Calculated properties

| crystal | symmetry | system | theory | remark | result |
|---|---|---|---|---|---|
| tetragonal (P42/nmc) ZrO2 with Ga on 6.25% of the cation sites and compensating vacancies on 1.56% of the O sites | - | clamped to the polar phase's (001) plane at -2% biaxial strain, in its own lowest orientation, one quasi-random Zr30Ga2O63 cell | r²SCAN | the same calculation in r2SCAN+rVV10 missed its lab check | relative energy with respect to the ferroelectric Pca2_1 film -7.6 meV per formula unit |
| alpha-aluminium oxide | R-3c | Hᵢ-Ga_{Al} associate, μ_tot(q = -2) = 1 μB, μ_tot(q = -3) = 0 μB, q = -2 in a metastable atomic configuration | r²SCAN | it has rearranged away from the named sites; the pair isn't bound at some charges | offset ΔQ of the potential energy curve minima for charge states -2 and -3 2.02 amu^½ Å; largest atom displacement on changing charge state, -2/-3 0.25 angstrom |
| hydroxyl-covered m-HfO₂(-111) with terminal OH at 2.3/nm², bridging OH at 2.3/nm² and H₂O at 2.3/nm² | - | surface Hf atom (bonded to 7 O, and to F of the adsorbate; 2.4 Å below the adsorbate-free surface's top heavy atom) beside intact adsorbed MoF6, adsorbed at a surface density of 0.76 × 10¹⁴ per cm² | HSE06 ΔSCF on r2SCAN+rVV10 geometries | its lab check passed, but had no case like this; its calibration, in a metal, may not carry over; a bond of the surface opens; less sure for a transition metal in a compound | Hf 4f7/2 core-level binding energy (CLBE, from the surface's pre-adsorption vacuum level, aligned to one measured peak) 21.39 eV |
| TaBr5 adsorbed on Al-terminated Al3Ta(110) precovered with 17.2 Al per nm² | - | 1.4 nm² cell | rev-vdW-DF2 | - | Bader net charge Q_ads -1.58 e; ΔWF on adsorption 0.75 eV; highest adsorbate normal-mode frequency (harmonic approximation) 219 cm-1 |
| the reaction Ni(Me-amd)2(g) → Ni(s) + 2 CH3CHNCH3(g) + 2 HCN(g) + H2(g) | - | Me-amd: N,N'-dimethylacetamidinate | ωB97M(2) with measured sublimation enthalpies | the same calculation in ωB97M-V missed its lab check | ΔH_298K for the reaction 2.66 eV |
| isolated slab with 6 metal-atom layers built from bulk ferroelectric Pca21 Hf₀.₅Zr₀.₅O₂ in the (010) orientation | - | polar axis c, Hf and Zr in alternate planes, 2×1 cell, bare, doped with 2 Gd for Hf and 1 O vacancy per 53 Å² cell, dopants in the outermost cation layer | one-shot HSE06 on r2SCAN+rVV10 orbitals and geometries | the same calculation in r2SCAN+rVV10 missed its lab check; the doped film is only metastable with the dopants in the middle; includes a rearrangement of a face with the dopants in the middle | segregation energy E_seg relative to the centre of the film (negative if favourable) 0.112 eV per Gd |
| amorphous Ta₂O₅ surface at a coverage of 4.7 OH per nm² | - | N atom (in C4H12HfN2; bonded to 2 C and Hf; one of 2 alike) of the adsorbed product of the step O-H* + O-Hf(NMe2)3* → (O)2Hf(NMe2)2* + HNMe2 (earlier: Hf(NMe2)4 binds at O-H and loses NMe2 as HNMe2), adsorbed at a surface density of 0.79 × 10¹⁴ per cm² | PBEsol ΔSCF on r2SCAN+rVV10 geometries | its lab check passed, but had no case like this; one small patch, and a learned potential made the glass; the surface is metastable, as it has a lower form; the product may have lower forms | N 1s core-level binding energy (CLBE, from the surface's pre-adsorption vacuum level, aligned to one measured peak) 402.74 eV |
| a-SiO₂ (4.1 F/nm²) | - | C atom (bonded to H, 2 C and Hf; one of 5 alike) of intact adsorbed HfCp(NMe2)3, adsorbed at a surface density of 0.69 × 10¹⁴ per cm² | r2SCAN+rVV10 | one small patch, and a learned potential made the glass; the surface is metastable, as it has a lower form | length of the C–H bond 1.08 angstrom; bond length d(C-C) 1.42 angstrom; length of the C–Hf bond 2.50 angstrom; height z (z = 0 at the top heavy atom of the adsorbate-free surface) 1.3 angstrom |
| surface reaction CH₂CH* + O* ⟶ CH₂C* + OH* on the Rh(100) slab | - | - | rev-vdW-DF2 | not checked against measurements | reaction energy with each species adsorbed separately -0.38 eV |
| ditantalum carbide | P-3m1 | Clᵢ, alternative low-energy site, Cl kicks out a host C atom and occupies its site, coordinated by 6 Ta and 1 C, 0.22 Å from the nearest ideal C position, with host C displaced off-lattice | r²SCAN | - | energy quantum of the softest of the three localised chlorine vibrations with the host held fixed 45 meV; ħω_2 of Cl in the frozen host (ω1 ≤ ω2 ≤ ω3) 45 meV; energy of the highest of the three local vibrational modes of Cl in a frozen host lattice 46 meV |
| Al(CH₃)₃* dissociation into Al(CH₃)₂* and CH₃* on Al-precovered Ru(10-15) (5.9 Al/nm²) | - | A = 1.35 nm² | harmonic transition-state theory on r2SCAN+rVV10//rev-vdW-DF2 | the same calculation in rev-vdW-DF2 missed its lab check on clean surfaces' barriers; no saddle, as the path falls straight to the products; may be too fast, as any rise to the separated fragments isn't counted; further bonds break past the saddle | log₁₀ of the surface reaction probability per collision from the gas phase at 300 °C 0.0 |
| an O vacancy in amorphous InGaZnO4 | - | 64 sampled sites that can trap electrons, Fermi level at the conduction band minimum | HISS | a learned potential made the glass; not checked against measurements | fraction of sites with stable charge state 0 62 %; fraction of sites with stable charge state +2 38 % |
| the reaction CH3CCHNCH3* → CH3NCHCCH2* + H* on Al/Cu-terminated θ-CuAl2(101) | - | - | rev-vdW-DF2 | - | breaking C-H bond distance at the TS 1.93 angstrom; magnitude of the TS imaginary frequency with the slab atoms held fixed 620 cm-1; net atomic Bader charges summed over the adsorbate in the transition state -1.56 e; ZPVE correction to the forward barrier height -0.17 eV |
| amorphous multicomponent oxide with In, Ga and Zn cations in a mole ratio of 2:1:2 | - | Ga atom (bonded to 4 O at 1.84 to 1.90 Å), undefected host, quenched structure no. 5 | r2SCAN with semicore states | such values missed their lab check; a learned potential made the glass | gallium-71 quadrupolar coupling C_Q 25.4 MHz |
| RuCp2 adsorbed on amorphous Si3N4 with 4.3 F and 4.3 NH per nm² | - | coverage 0.86 per nm², intact | rev-vdW-DF2//r2SCAN+rVV10 | not checked against measurements; one small patch, and a learned potential made the glass; the surface is metastable, as it has a lower form | ΔE_ads (negative means binding) -0.56 eV |
| the gas-phase ligand exchange Rh(C2H4)2(acac) + Si2H6 → RhH(C2H4)2 + CH3C(O)CHC(CH3)OSiH2SiH3 | - | acac: acetylacetonate | transition-state theory with Eckart tunneling on PW6B95-D3(BJ)//ωB97X-D3(BJ) | not checked against measurements | common logarithm of the high-pressure limiting rate coefficient in cm³ molecule⁻¹ s⁻¹ at 100 °C -25.9; common logarithm of the high-pressure limiting rate coefficient in cm³ molecule⁻¹ s⁻¹ at 200 °C -23.5; common logarithm of the high-pressure limiting rate coefficient in cm³ molecule⁻¹ s⁻¹ at 300 °C -22.0; common logarithm of the high-pressure limiting rate coefficient in cm³ molecule⁻¹ s⁻¹ at 400 °C -20.9 |
| reaction Hf(N(CH3)2)3(NH2)(Cp)* → Hf(HN(CH3)2)(N(CH3)2)2Cp(NH)* on Hf/N-terminated HfN(100) | - | - | r2SCAN+rVV10//rev-vdW-DF2 | the same calculation in rev-vdW-DF2 missed its lab check; a much lower path may exist | forward barrier Ea,fwd, referenced to the adsorbed reactant 2.08 eV |
| aluminium phosphide | F-43m | Li in an interstitial site at the intrinsic (111) stacking fault, charge state +1 | r2SCAN (VASP) | not checked against measurements; uncertain by about 0.005 eV from the potential step across the fault | minimum segregation energy over sites in the planar fault, for the side of the polar fault on which the defect has the lower energy, negative if bound to the fault 0.100 eV; minimum segregation energy over sites near the planar fault, for the side of the polar fault on which the defect has the lower energy, negative if bound to the fault -0.001 eV |
| elemental silicon | - | Te_{Si}-Te_{Si} associate, charge +1, spin 1/2, about C3v symmetry, nucleus: Te with 3 Si at 2.57 Å, part of the defect, 4.18 Å from the atom with the most spin | DD-PBE0 on HSE06 geometries | probably depends on the cell's size | Voronoi spin population of the atom 0.015 electrons |
| hafnon (hafnium orthosilicate) | - | Ti_{Hf}-N_{O} associate, minimum-energy configuration at every charge state | DD-r2SCAN | its two charges lie on unlike sites or axes; not checked against measurements | trap level Et − Ev (+1/0) 2.28 eV; shift per unit pressure of the (+1/0) defect level measured from the valence band edge, ET − EV -5 meV/GPa; ∂(E_CBM − ε(+1/0))/∂P 30 meV/GPa |
| amorphous In-Ga mixed oxide with a molar In-to-Ga ratio of 1:5 | - | O atom (bonded to 1 In and 2 Ga; 3.12 Å from the defect) at an O vacancy with one H 4.1 Å away (charge +1; as H on metal; the missing O was bonded to 3 Ga; the metals nearest to the vacant site are Ga at 2.2 Å, Ga at 2.6 Å, Ga at 2.9 Å, Ga at 3.1 Å and Ga at 3.1 Å) | r²SCAN | not checked against measurements; a learned potential made the glass; without the cell's charged background, about 0.2 eV higher per unit of positive charge; with the core hole its sign may differ | initial-state O 1s binding energy relative to the average for oxygen in the defect-free film 0.18 eV; initial-state O 1s core-level shift (CLS) from the same atom's binding energy in the pristine structure -0.07 eV |
| a free-standing (100) film of 8 cation layers cut from tetragonal (P42/nmc) Hf0.5Zr0.5O2 | - | indexed on a 3.6 × 3.6 × 5.2 Å cell, Hf and Zr in alternate planes, with 1 × (O replaced by 2 F) on each face per 37 Å² cell | r2SCAN+rVV10 | not checked against measurements; it may have no barrier to the lower form; only metastable | energy relative to the most stable structure found for this film 16 meV per cation |
| gallium(III) nitride | P6₃mc | Ga primary knock-on atom (PKA), wurtzite, PKA bonded to 4 N, 192-atom supercell at 0 K, launched toward a bonded neighbor about 3° off that bond axis, 3° from the direction to a bonded neighbor, 108° from the c axis, impact parameter 0.1 Å with the N atom 1.9 Å ahead, single trajectory at a PKA energy of 27.1 eV | r2SCAN molecular dynamics | - | primary knock-on atom (PKA) kinetic energy Ek at a simulation time of 58.8 fs 0.42 eV; primary knock-on atom (PKA) kinetic energy Ek at a simulation time of 86.1 fs 0.13 eV; primary knock-on atom (PKA) kinetic energy Ek at a simulation time of 129.55 fs 0.12 eV; primary knock-on atom (PKA) kinetic energy Ek at a simulation time of 192.88 fs 0.24 eV; primary knock-on atom (PKA) kinetic energy Ek at a simulation time of 290.49 fs 0.11 eV; primary knock-on atom (PKA) kinetic energy Ek at a simulation time of 434 fs 0.14 eV |
| supported Pd cluster (6 atoms) on clean TiO₂(110) in the rutile structure | - | best structure from the search, no reaction with the substrate | rev-vdW-DF2 | the same calculation in r2SCAN+rVV10 missed its lab check; depends on the slab's thickness | average adatom–adatom binding energy per atom of the cluster, isolated-adatom reference (positive = attractive) 0.98 eV; energy to remove one atom from the cluster as an isolated adatom 0.91 eV; formation energy per atom with respect to bulk metal 1.37 eV; E_bind per atom, free-atom reference (positive = stable) 2.65 eV; fragmentation energy, N → 4 + 2 atoms, both fragments adsorbed 1.82 eV; fragmentation energy, N → 3 + 3 atoms, both fragments adsorbed 2.27 eV |
| N on Si's site with added H near the interface of nitrided SiO2 on 4H-SiC(11-20) | - | d = 2.3 Å into 4H-SiC from interface 1 | HISS | one site in one model; the passivant doesn't stay bonded at the defect; includes a wider rearrangement of the stack; its depth differs with its charge; the same calculation in HSE06 missed its lab check | thermodynamic charge-state transition energy (+2/0) measured from the valence band top of 4H-SiC 1.18 eV |
| PtSSe (S-Pt-Se from the top) on PtSe₂ in the AbC CbA stacking | - | registry given bottom first, anions in caps, strained to a shared lattice constant a | HSE06-D3(BJ) on r2SCAN+rVV10 geometries | not checked against measurements; sensitive to the layer spacing, which this method didn't relax | E − E(AbC AcB) 192.05 meV per unit cell |
| amorphous Ga-Zn mixed oxide with a molar Ga-to-Zn ratio of 1:1 | - | O atom (bonded to 1 Ga and 2 Zn; 2.68 Å from the defect) at interstitial H (charge -1; as H on metal; nearest metals Zn at 1.7 Å, Zn at 1.8 Å, Ga at 3.0 Å, Ga at 3.1 Å and Ga at 3.1 Å) | r²SCAN | such values missed their lab check; a learned potential made the glass; usually not the lowest form at this charge | C_Q(¹⁷O) 5.40 MHz; EFG tensor asymmetry 0.47 |
| gaseous SnHI2 | - | name: hydridodiiodotin | binary-encounter-Bethe (BEB) theory on G0W0 levels//ωB97X-D3(BJ) | this method missed its lab check | peak value of the total electron ionisation cross-section Q_ion 16.2 Å² |
| gaseous Fe(PF3)3 | - | name: tris(trifluorophosphine)iron | binary-encounter-Bethe (BEB) theory on Hartree-Fock orbitals with an ωB97M-V threshold | not checked against measurements | ⟨σ_ion v⟩ for Maxwellian electrons at kT_e = 2 eV 3.3e-16 m³/s; ⟨σ_ion v⟩ for Maxwellian electrons at kT_e = 3 eV 2.1e-15 m³/s; ⟨σ_ion v⟩ for Maxwellian electrons at kT_e = 5 eV 1.3e-14 m³/s |
| iridium | Fm-3m | brittle cleavage along a (111) sheet of Os solutes occupying Ir lattice sites, Γ_Os = 3.91 nm⁻² (1 per 4 primitive 2D cells), cell charge q = 0, cleaved between atomic planes spaced by 2.22 Å | r2SCAN+rVV10 on r2SCAN geometries | not checked against measurements | W_sep(with Os) − W_sep(pure) per Os atom for rigid cleavage 0.36 eV; peak cohesive stress in unrelaxed cleavage, approximated by the stress at r2SCAN's peak-stress opening 46.9 GPa; relative change in maximum cleavage stress with respect to the pristine crystal, estimated at the separation where the r²SCAN traction peaks 4.1 % |
| BPSG dielectric containing three boron and two phosphorus atoms per 14 silicon atoms (represented by Si₂₈B₆P₄O₇₅) | - | reaction Si-O + H2S → Si-SH + H-O of one molecule with one Si-O bond, product structure from scission of a representative 1.62 Å bond in a 136° Si–O–Si bridge, target Si originally bound to 4 O, departing O to 2 Si | r2SCAN+rVV10 | the glass is a bond-switching model | partial charge of the attacked silicon from Bader analysis 3.13 e; net atomic charge of the leaving O from Bader analysis -1.46 e; Bader effective charge of the S atom originating from the molecule -0.81 e; QTAIM charge of the transferred H atom 0.66 e |
| amorphous In-Ga-Zn oxide (In:Ga:Zn = 2:1:1) | - | Ga atom (with a share of the trapped electrons; neighbours O at 1.91, 1.96 and 2.05 Å; nearest metal Zn at 2.49 Å; 1.65 Å from the defect) at an O vacancy holding one H (charge -1; as H on metal; the missing O was bonded to 1 Ga and 2 Zn; nearest metals Zn at 1.6 Å, Ga at 1.6 Å, Zn at 2.6 Å, Zn at 2.7 Å and Zn at 3.4 Å) | HSE06 on r2SCAN geometries | such values missed their lab check; a learned potential made the glass; it may ionize in a larger cell; metals trap two of the electrons, and in HSE06 such forms are almost never as stable as charge +1 | gallium-71 quadrupolar coupling C_Q -28.3 MHz; EFG tensor asymmetry 0.84 |